gas-phase electron–SiClBr collision process yielding the SiCl⁺ fragment ion, a neutral Br atom and 2 free electrons
functional: CCSD(T)//ωB97X-D3(BJ)
remark: not checked against measurements
thermochemical threshold energy at 0 K: 10.98 eV

gas-phase dissociative electron attachment e⁻ + HfF2(NMe2) → HfF(NMe2) + F⁻
functional: r2SCAN-D4//ωB97X-D3(BJ)
remark: not checked against measurements
thermochemical threshold energy at 0 K: 3.93 eV

gas-phase dissociative ionization e⁻ + SiH2(OMe)2 → SiH(OMe)2 + H⁺ + 2 e⁻
functional: CCSD(T)//ωB97X-D3(BJ)
remark: not checked against measurements
thermochemical threshold energy at 0 K: 17.66 eV

dissociative electron ionisation of isolated GeH3(SiH3) (products: GeH3, SiH3⁺, 2 e⁻)
functional: ωB97M-V//ωB97X-D3(BJ)
remark: not checked against measurements
thermochemical threshold energy at 0 K: 11.08 eV

the gas-phase dissociative electron attachment e⁻ + TaH → Ta⁻ + H
functional: ωB97M-V//ωB97X-D3(BJ)
remark: not checked against measurements; includes a large, rough spin-orbit shift; a ground state's spin is unsure; an atom's spin-orbit lowering may be too small
thermochemical threshold energy at 0 K: 2.55 eV

electron-induced heterolysis Nb(SH)2 → Nb(SH)⁺ + SH⁻ in the gas phase
functional: PBE0-D3(BJ)//ωB97X-D3(BJ)
remark: not checked against measurements
thermochemical threshold energy at 0 K: 8.51 eV

the gas-phase dissociative ionization e⁻ + Co(CO)(NO)(PH3) → Co(CO)(NO) + PH3⁺ + 2 e⁻
functional: PBE0-D3(BJ)//ωB97X-D3(BJ)
remark: not checked against measurements
thermochemical threshold energy at 0 K: 10.91 eV

gas-phase dissociative electron attachment e⁻ + GeMe3Br → GeMe3⁻ + Br
functional: PBE0-D3(BJ)//ωB97X-D3(BJ)
remark: not checked against measurements
thermochemical threshold energy at 0 K: 2.77 eV

the gas-phase ion-pair formation e⁻ + MoCl(OH) → Mo(OH)⁺ + Cl⁻ + e⁻
functional: ωB97M-V//ωB97X-D3(BJ)
remark: not checked against measurements
thermochemical threshold energy at 0 K: 8.07 eV

dissociation of an isolated PtOBr2 molecule into PtBr2 and O⁻ upon capture of a free electron
functional: B2GP-PLYP-D3(BJ)//ωB97X-D3(BJ)
remark: not checked against measurements; a ground state's spin is unsure
thermochemical threshold energy at 0 K: 1.27 eV

gas-phase dissociative electron attachment e⁻ + Sn(NEtMe)2 → Sn(NEtMe) + NEtMe⁻
functional: B2GP-PLYP-D3(BJ)//ωB97X-D3(BJ)
remark: not checked against measurements
thermochemical threshold energy at 0 K: 2.03 eV

the gas-phase dissociative ionization e⁻ + BMe2(CH2tBu) → BMe(CH2tBu) + CH3⁺ + 2 e⁻
functional: PBE0-D3(BJ)//ωB97X-D3(BJ)
remark: not checked against measurements
thermochemical threshold energy at 0 K: 14.15 eV

gas-phase dissociative electron attachment e⁻ + Zr(NEtMe) → Zr⁻ + NEtMe
functional: PBE0-D3(BJ)//ωB97X-D3(BJ)
remark: not checked against measurements; a ground state's spin is unsure; an atom's spin-orbit lowering may be too small
thermochemical threshold energy at 0 K: 2.87 eV

gas-phase ion-pair formation e⁻ + GaHMeCl → GaHMe⁺ + Cl⁻ + e⁻
functional: ωB97M-V//ωB97X-D3(BJ)
remark: not checked against measurements
thermochemical threshold energy at 0 K: 7.44 eV

gas-phase DEA reaction MoO2Cl(NH2) + e⁻ → MoO2(NH2)⁻ + Cl
functional: CCSD(T)//ωB97X-D3(BJ)
remark: not checked against measurements; some of this molecule's thresholds have a large triples correction
thermochemical threshold energy at 0 K: 2.58 eV

gas-phase ion-pair dissociation e⁻ + ReCl3 → ReCl2⁺ + Cl⁻ + e⁻
functional: CCSD(T)//ωB97X-D3(BJ)
remark: not checked against measurements
thermochemical threshold energy at 0 K: 8.60 eV

Nb(NH2)2 + O⁺ + 2e⁻ channel in the electron ionization of gas-phase NbO(NH2)2
functional: B2GP-PLYP-D3(BJ)//ωB97X-D3(BJ)
remark: not checked against measurements
thermochemical threshold energy at 0 K: 21.66 eV

gas-phase dissociative ionization e⁻ + BHEt → BH⁺ + C2H5 + 2 e⁻
functional: r2SCAN-D4//ωB97X-D3(BJ)
remark: not checked against measurements
thermochemical threshold energy at 0 K: 13.09 eV

dissociative electron attachment to gas-phase Li(OH) giving OH⁻ and Li
functional: B2GP-PLYP-D3(BJ)//ωB97X-D3(BJ)
remark: not checked against measurements
thermochemical threshold energy at 0 K: 2.59 eV

gas-phase ion-pair formation e⁻ + [Al(NMe2)3]2 → Al(NMe2)3⁺ + Al(NMe2)3⁻ + e⁻
functional: PBE0-D3(BJ)//ωB97X-D3(BJ)
remark: not checked against measurements
thermochemical threshold energy at 0 K: 9.51 eV

gas-phase dissociative ionization e⁻ + HfCp(NH2)2 → Hf(NH2)2 + Cp⁺ + 2 e⁻
functional: ωB97M-V//ωB97X-D3(BJ)
remark: not checked against measurements; the spin-orbit correction may lower a closed shell slightly too much
thermochemical threshold energy at 0 K: 12.55 eV

In⁺ + S + 2e⁻ channel of gas-phase InS electron ionization
functional: ωB97M-V//ωB97X-D3(BJ)
remark: not checked against measurements
thermochemical threshold energy at 0 K: 8.77 eV

the gas-phase dissociative ionization e⁻ + TaOI2 → TaI2 + O⁺ + 2 e⁻
functional: CCSD(T)//ωB97X-D3(BJ)
remark: not checked against measurements; a large triples correction; a ground state's spin is unsure
thermochemical threshold energy at 0 K: 21.71 eV

gas-phase dissociative ionization e⁻ + RhMe(CO) → Rh(CO) + CH3⁺ + 2 e⁻
functional: B2GP-PLYP-D3(BJ)//ωB97X-D3(BJ)
remark: not checked against measurements
thermochemical threshold energy at 0 K: 12.12 eV

dissociation of an isolated SnF2Cl molecule into SnF2 and Cl⁻ upon capture of a free electron
functional: r2SCAN-D4//ωB97X-D3(BJ)
remark: not checked against measurements
thermochemical threshold energy at 0 K: -1.80 eV

gas-phase ion-pair formation e⁻ + Zr(allyl)Cl3 → ZrCl3⁻ + allyl⁺ + e⁻
functional: PBE0-D3(BJ)//ωB97X-D3(BJ)
remark: not checked against measurements; a ground state's spin is unsure
thermochemical threshold energy at 0 K: 9.58 eV

gas-phase dissociative electron attachment e⁻ + Ni(MeCp)(OH) → Ni(MeCp)⁻ + OH
functional: ωB97M-V//ωB97X-D3(BJ)
remark: not checked against measurements; a ground state's spin is unsure
thermochemical threshold energy at 0 K: 3.41 eV

gas-phase dissociative electron attachment e⁻ + SiH2(vinyl) → SiH(vinyl)⁻ + H
functional: r2SCAN-D4//ωB97X-D3(BJ)
remark: not checked against measurements
thermochemical threshold energy at 0 K: 1.81 eV

gas-phase ion-pair formation e⁻ + TaCl5(NCMe) → TaCl4(NCMe)⁺ + Cl⁻ + e⁻, NCMe: acetonitrile
functional: r2SCAN-D4//ωB97X-D3(BJ)
remark: not checked against measurements
thermochemical threshold energy at 0 K: 6.46 eV

gas-phase electron-impact dissociative ionization e + Co(CO)(NO) → Co(NO)⁺ + CO + 2e
functional: B2GP-PLYP-D3(BJ)//ωB97X-D3(BJ)
remark: not checked against measurements
thermochemical threshold energy at 0 K: 8.94 eV

fragmentation of gaseous Fe(NO) into Fe⁻ and NO upon electron attachment
functional: CCSD(T)//ωB97X-D3(BJ)
remark: not checked against measurements; a ground state's spin is unsure
thermochemical threshold energy at 0 K: 0.91 eV

F⁺ ejection from gaseous CF3CH=CF2 under electron impact (products: CF2CHCF2 + F⁺ + 2 e⁻), parent molecule: 1,1,3,3,3-pentafluoropropene
functional: B2GP-PLYP-D3(BJ)//ωB97X-D3(BJ)
remark: this method's mean absolute error is over its lab check's limit
thermochemical threshold energy at 0 K: 22.35 eV